According to r2SCAN+rVV10, LiBC2N4 (No. 122) has a net moment of 0.00 μB per atom.
According to GGA-PBE, YMgAu (No. 189) has a net moment of 0.00 μB per atom.
At the r2SCAN+rVV10 level, Ag2HfCl6 (P-31c) shows a net moment of 0.00 μB per atom.
According to r2SCAN meta-GGA, La3CoSb4Te2 (No. 11) (remark: the magnetic order is undecided) has a net moment of 0.13 μB per atom.
According to r2SCAN meta-GGA, LaNb3WO12 (Pm) has a net moment of 0.00 μB per atom.
According to r2SCAN+U, CsCoMnO4 (No. 146) has a net moment of 0.00 μB per atom.
According to r2SCAN+rVV10, Na5AgBi2 (I-42d) has a net moment of 0.00 μB per atom.
According to r2SCAN meta-GGA, Cu3Fe5S9 (No. 1) has a net moment of 0.00 μB per atom.
According to r2SCAN+rVV10, K2Be2GeSe (No. 44) has a net moment of 0.00 μB per atom.
According to r2SCAN meta-GGA, Li2SrSn (No. 225) has a net moment of 0.00 μB per atom.
According to GGA-PBE, RbFeTe2 (I4/mcm) has a net moment of 0.00 μB per atom.
At the r2SCAN+rVV10 level, Ca3SbCl3 (Pm-3m) shows a net moment of 0.00 μB per atom.
At the r2SCAN+rVV10 level, Ca3BiI3 (No. 221) shows a net moment of 0.00 μB per atom.
At the r2SCAN meta-GGA level, CaCo2P2 (No. 139) shows a net moment of 0.28 μB per atom.
At the r2SCAN meta-GGA level, LiH3F3(PF6) (R3) shows a net moment of 0.00 μB per atom.
According to r2SCAN meta-GGA, bismuth (No. 164) has a net moment of 0.00 μB per atom.
According to r2SCAN meta-GGA, Ba3TaAs5 (No. 176) has a net moment of 0.00 μB per atom.
At the r2SCAN meta-GGA level, lithium hexafluorostannate (No. 70) shows a net moment of 0.00 μB per atom.
At the r2SCAN+rVV10 level, Lu2SF4 (No. 166) shows a net moment of 0.00 μB per atom.
At the r2SCAN+U+rVV10 level, MnPdCl6 (P-31c) (remark: the magnetic order is undecided) shows a net moment of 0.00 μB per atom.
According to r2SCAN+U, NaFe2F6 (P2) (remark: the magnetic order is undecided) has a net moment of 0.11 μB per atom.
According to HSE06 hybrid DFT, CsTlHfO3 (No. 107) has a net moment of 0.00 μB per atom.
At the GGA-PBE level, U4Pd7Ga6 (No. 229) shows a net moment of 0.00 μB per atom.
According to GGA-PBE, CsAl2I5Cl2 (No. 43) has a net moment of 0.00 μB per atom.
At the GGA-PBE level, sodium fluoroborate (No. 152) shows a net moment of 0.00 μB per atom.
According to r2SCAN+rVV10, Ba2MgHgO4 (No. 123) has a net moment of 0.00 μB per atom.
According to r2SCAN meta-GGA, KPt2As2 (P21/m) has a net moment of 0.00 μB per atom.
At the r2SCAN meta-GGA level, Mn2FeRuGe2 (No. 115) shows a net moment of 0.00 μB per atom.
At the r2SCAN meta-GGA level, Cs3HS2O8 (No. 12) shows a net moment of 0.00 μB per atom.
At the r2SCAN+U level, SrNdFeO4 (No. 107) (remark: 4f moments left out) shows a net moment of 0.00 μB per atom.
According to HSEsol, Cs2CaCl4 (No. 139) has a net moment of 0.00 μB per atom.
According to r2SCAN+rVV10, TlF (Cmcm) has a net moment of 0.00 μB per atom.